PBE predicts that DyNiC2 (Amm2) has a theoretical density of 8.34 g/cm^3, an energy above the convex hull of competing phases of -36 meV per atom and a total DOS at the Fermi energy of 0.31 per eV per atom.
r2SCAN+rVV10 gives CsCu(OH)3 (Cmcm) an atomic volume of 13.0 Å³ per atom.
r2SCAN+rVV10 predicts that Hg3CrO6 (P-1) has an atomic volume of 14.6 Å³ per atom.
r2SCAN predicts that Rb2Ba(O2)2 (Ibam) has a theoretical density of 4.44 g/cm^3, an energy above the convex hull of competing phases of 18 meV per atom and an energy of cohesion of 3.65 eV/atom.
r2SCAN gives Ag2CrO4 (Fd-3m) a formation energy of -1.18 eV/atom. Experiment gives Ag2CrO4 (Pnma) a formation enthalpy of -176.2 kcal/mol (298 K).
r2SCAN gives TiP-type HfP (P63/mmc) a bulk modulus B_0 of 153 GPa.
r2SCAN+U gives Cs2Co2O5 (P1) a theoretical density of 4.04 g/cm^3 and an energy above the convex hull of competing phases of 107 meV per atom.
r2SCAN+U predicts that Mn2Fe3F15 (C2) has a formation energy of -2.69 eV/atom.
PBE gives VRh3Ga2 (P-3m1) a magnetic moment per atom of 0.28 Bohr magnetons per atom.
HSE06 predicts that RbTlBr3 (C2/m) has a calculated band-gap energy of 2.45 eV.
LDA gives Mg8Zr2As3Se7 (R3m) a formation energy of -1.19 eV/atom.
r2SCAN predicts that Na2Li5O2Cl3 (I4/mmm) has an atomic volume of 13.9 Å³ per atom.
r2SCAN predicts that LaEuOF3 (P4/nmm) has a formation energy of -4.12 eV/atom.
r2SCAN gives LaFeSiO5 (C2/c) a formation energy of -2.90 eV/atom.
r2SCAN+U predicts that Li3Ni4FeO8 (P-1) (remark: the magnetic order is undecided) has a maximum magnetic moment on an individual atom of 3.97 μ_B, a spontaneous magnetization of 0.41 T and an energy change from FM to the most stable non-FM ordering of -54 meV per magnetic atom.
r2SCAN predicts that ordered Mg0.5Zn0.5O (P3m1) has a calculated band-gap energy of 2.49 eV. Experiment gives Mg0.5Zn0.5O (alloy) a band gap of 4.5 eV (film, metastable solid solution).